When an unsupported 7-cation-layer ZrO2 (201) slab cleaved from the antipolar Pbca phase (pristine surface, indexed using lattice parameters 10.1, 5.3 and 5.1 Å) is calculated with r²SCAN+rVV10 (remark: not checked against measurements), the out-of-plane distance between metal-ion layers 1 and 2, numbered from each free surface and averaged over the two is 1.707 angstrom, the out-of-plane distance between metal-ion layers 2 and 3, numbered from each free surface and averaged over the two is 1.786 angstrom and the out-of-plane distance between metal-ion layers 3 and 4, numbered from each free surface and averaged over the two is 1.779 angstrom.